MnZn3Te4 (space group P-42m), -1.6% biaxial strain in the (110) plane
functional: PBEsol+DMFT
largest long-lived d-shell local moment in the paramagnetic state: 4.807 μ_B
largest unscreened (instantaneous) d-shell local moment: 4.827 μ_B

NiSnGe (space group F-43m, #216)
functional: PBEsol+DMFT
largest long-lived d-shell local moment in the paramagnetic state: 0.033 μ_B
largest unscreened (instantaneous) d-shell local moment: 0.969 μ_B
ratio of the quasiparticle effective mass to the band mass: 1.120

MnNiP4 (space group P2/m, #10)
functional: PBEsol+DMFT
largest long-lived d-shell local moment in the paramagnetic state: 0.221 μ_B
largest unscreened (instantaneous) d-shell local moment: 1.778 μ_B
ratio of the quasiparticle effective mass to the band mass: 1.296

Cs2NaLiMn2Te4 (space group C222, #21)
functional: PBEsol+DMFT
remark: not the ground state
largest long-lived d-shell local moment in the paramagnetic state: 4.837 μ_B
largest unscreened (instantaneous) d-shell local moment: 4.855 μ_B

V2NbCN2 (space group Imm2, #44)
functional: PBEsol+DMFT
largest long-lived d-shell local moment in the paramagnetic state: 0.101 μ_B
largest unscreened (instantaneous) d-shell local moment: 1.712 μ_B
ratio of the quasiparticle effective mass to the band mass: 1.193

NiSnF6 (space group R-3, #148), uniaxial strain ∥ [0001]: -3%, transverse dimensions constant
functional: PBEsol+DMFT
largest long-lived d-shell local moment in the paramagnetic state: 1.929 μ_B
largest unscreened (instantaneous) d-shell local moment: 1.947 μ_B

B2 RuHf (space group Pm-3m, #221)
functional: PBEsol+DMFT
largest long-lived d-shell local moment in the paramagnetic state: 0.047 μ_B
largest unscreened (instantaneous) d-shell local moment: 1.453 μ_B
ratio of the quasiparticle effective mass to the band mass: 1.053

V2AlC (space group R-3m)
functional: PBEsol+DMFT
largest long-lived d-shell local moment in the paramagnetic state: 0.229 μ_B
largest unscreened (instantaneous) d-shell local moment: 1.803 μ_B
ratio of the quasiparticle effective mass to the band mass: 1.250

Ti3Ni2Ga (space group P4/mmm), on the lattice of Sc3Ni2Ga
functional: PBEsol+DMFT
largest long-lived d-shell local moment in the paramagnetic state: 0.504 μ_B
largest unscreened (instantaneous) d-shell local moment: 1.717 μ_B
ratio of the quasiparticle effective mass to the band mass: 1.511

TiVW (space group P4/nmm)
functional: PBEsol+DMFT
largest long-lived d-shell local moment in the paramagnetic state: 0.241 μ_B
largest unscreened (instantaneous) d-shell local moment: 1.843 μ_B
ratio of the quasiparticle effective mass to the band mass: 1.175

CoCu3 (space group R-3m, #166)
functional: PBEsol+DMFT
largest long-lived d-shell local moment in the paramagnetic state: 0.974 μ_B
largest unscreened (instantaneous) d-shell local moment: 1.646 μ_B
ratio of the quasiparticle effective mass to the band mass: 2.628

MnSe2 (space group P63/mmc), on the lattice of VSe2
functional: PBEsol+DMFT
largest long-lived d-shell local moment in the paramagnetic state: 2.791 μ_B
largest unscreened (instantaneous) d-shell local moment: 3.139 μ_B